Computed values

Within DD-PBE0 on HSE06 geometries, the boron–indium complex (BSi–InSi) in diamond cubic silicon (Fd-3m, cubic) (charge -1, spin 1/2, about C3v symmetry, nucleus: Si with 3 Si at 2.32 to 2.35 Å and 1 In at 2.56 Å, 4.19 Å from the atom with the most spin, mean of 3 alike) is found to have a ∫(ρ↑ − ρ↓) dV over the atom's Voronoi cell of 0.022 electrons. F on O's site next to interstitial H in Si2N2O (Cmc21) (charge -1, spin 1/2, about Cs symmetry, nucleus: Si with 1 H at 1.76 Å, 3 N at 1.79 to 1.81 Å, 1 F at 1.90 Å and 1 Si at 2.47 Å, with the most spin, mean of 2 alike) was studied in r2SCAN on HSE06 geometries (remark: this charge is never the stable one), where its ∫(ρ↑ − ρ↓) dV over the atom's Voronoi cell equals 0.243 electrons. A vacancy of Si next to interstitial H in 4H-SiC (P63mc) (4H polytype, charge 0, spin 3/2, on the hexagonal site of Si, about C3v symmetry, nucleus: Si with 4 C at 1.84 to 1.89 Å, 1.84 Å from the atom with the most spin, mean of 6 alike) was studied in HSE06 (remark: a state with opposed spins is lower; not HSE06's ground state), where its ∫(ρ↑ − ρ↓) dV over the atom's Voronoi cell equals 0.010 electrons, its s contribution to the site's PAW-sphere spin magnetisation equals -0.004 electrons, its p-projected spin magnetization within the atom's PAW sphere equals -0.009 electrons and its integrated d spin density inside the atomic PAW sphere equals 0.012 electrons. The phosphorus–vacancy complex (PSi–VN) in β-silicon nitride (P6_3/m, hexagonal) (charge -3, spin 1/2, on the N site with 3 Si at a mean 1.74 Å, about Cs symmetry, nucleus: Si with 3 N at 1.75 to 1.77 Å and 1 P at 2.16 Å, 2.16 Å from the atom with the most spin, mean of 2 alike) was studied in HSE06 (remark: its atoms moved far from the named sites), where its ∫(ρ↑ − ρ↓) dV over the atom's Voronoi cell equals 0.045 electrons, its p-projected spin magnetization within the atom's PAW sphere equals 0.004 electrons and its integrated d spin density inside the atomic PAW sphere equals 0.008 electrons.